GeS$_{2}$ in non-crystalline form, one He atom, at one cell's limiting aperture, a ring window of 9 Ge and 9 S atoms, centered 2.38 Å from the closest atom of the undeformed glass, nearest contact He–S 2.76 Å; r2SCAN+rVV10 (remark: not checked against measurements; a learned potential made the glass); barrier to permeation (highest point of the easiest path through the glass, relative to the free gas) 0.26 eV; barrier to diffusion (highest point of the easiest path through the glass, relative to the lowest site) 0.29 eV; zero-point correction to the barrier to permeation 0.03 eV
am-HfO$_{2}$ with a surface OH concentration of 6.7 per nm², surface Hf atom (bonded to 6 O, and to F of the adsorbate; 3.0 Å below the adsorbate-free surface's top heavy atom) beside reacted HF (split into F (on Hf) and H (on O)), coverage 0.84 × 10¹⁴ cm⁻²; r2SCAN ΔSCF on r2SCAN+rVV10 geometries (remark: its lab check passed, but had no case like this; one small patch, and a learned potential made the glass; other products may be lower; less sure for a transition metal in a compound); core-level Hf 4f7/2 binding-energy shift (relative to the substrate's own line) 0.60 eV; initial-state part of the Hf 4f7/2 shift (relative to the substrate's own line) 0.38 eV; final-state (screening) part of the Hf 4f7/2 shift (relative to the substrate's own line) 0.22 eV
perovskite-phase CaTiO$_{3}$ with Al occupying 1 of the Ti sites and F occupying 1 of the O sites in 8 formula units, lowest-energy configuration found, zero stress, space group P1, pseudocubic axes with a ≤ b ≤ c; PBEsol (remark: the same calculation in r2SCAN+rVV10 missed its lab check; the cell is polar, so this may be a frozen ferroelectric's response); soft-mode frequency along a 93 cm-1; soft-mode frequency along b 80 cm-1; soft-mode frequency along c 80 cm-1; soft-mode share of the ionic permittivity along a 0.20; soft-mode share of the ionic permittivity along b 0.29; soft-mode share of the ionic permittivity along c 0.13
gaseous ZrF, name: zirconium monofluoride; PBE0-D3(BJ)//ωB97X-D3(BJ) (remark: a ground state's spin is unsure); vertical ionization energy 6.58 eV
gas-phase dissociation MeCH=NH → HCNH + CH3, parent molecule: ethanimine; B2GP-PLYP-D3(BJ)//ωB97X-D3(BJ) (remark: not checked against measurements); bond dissociation energy at 0 K 3.72 eV
gas-phase reaction WCl5(NEt2) → WCl5 + NEt2; a collision-limit estimate on r2SCAN-D4//PBE0-D3(BJ) (remark: not checked against measurements; spin-orbit coupling is treated only roughly); log10 of an upper bound on the high-pressure rate constant in s⁻¹ (200 °C) -2.3; log10 of an upper bound on the high-pressure rate constant in s⁻¹ (300 °C) 1.5; log10 of an upper bound on the high-pressure rate constant in s⁻¹ (400 °C) 4.3
w-AlN(0001) parallel-plate capacitor (VN(110) plates, shorted, V = 0), 8 cation layers thick, VN (NaCl structure) strained to the film's in-plane lattice, single-domain state, abrupt interfaces, layer 1 on the negative bound-charge side; r2SCAN+rVV10 (remark: not checked against measurements; the electrode is strained by up to 7.3%; an electrode reconstructed); density of states at the Fermi level in cation plane 1 0.0051 per eV per cation; density of states at the Fermi level in cation plane 2 0.00045 per eV per cation; density of states at the Fermi level in cation plane 3 5.8e-05 per eV per cation; density of states at the Fermi level in cation plane 4 7.3e-06 per eV per cation; density of states at the Fermi level in cation plane 5 2e-05 per eV per cation; density of states at the Fermi level in cation plane 6 0.00017 per eV per cation
non-crystalline In–Ga–Zn oxide with [In]:[Ga]:[Zn] = 1:4:1, O atom (neighbours Ga at 1.83 Å (which has 4 O), Ga at 1.86 Å (3 O), In at 2.21 Å (6 O); 2.3 Å from the defect) at an O vacancy (charge 0; the missing O was bonded to 3 Ga; nearest metals Ga at 1.6 Å, Ga at 1.7 Å, Ga at 2.4 Å, Ga at 2.8 Å and Ga at 3.2 Å); r2SCAN ΔSCF (remark: not checked against measurements; a learned potential made the glass); core-level O 1s binding-energy shift (relative to its element's mean in the defect-free film) 0.00 eV